{"formula": "rutile tin(IV) oxide", "case": "In_Sn, on 1 of 8 sublattice sites", "xc": "GGA-PBE", "remark": "doubtful: it includes the strain energy of another functional's geometry", "energy of substitution [eV]": 1.9}
{"formula": "KLi3Nb4O12", "sg": "R3", "xc": "MACE-MPA-0 (machine-learned potential)", "G_VRH [GPa]": 33.58, "isotropic Young's modulus in the Voigt–Reuss–Hill (VRH) scheme [GPa]": 88.00, "highest Γ-point phonon frequency of the simulation cell [cm⁻¹]": 877.7, "enthalpy of mixing ΔH_mix from the R3c end members LiNbO3 and KNbO3 [meV/atom]": 42.93, "isotropic Poisson ratio (VRH)": 0.310, "polycrystalline longitudinal elastic wave velocity vl [km/s]": 5.328}